We ran r2SCAN on VCu2Au8 (space group C2/m) and found that its volume per atom is 16.4 Å3/atom.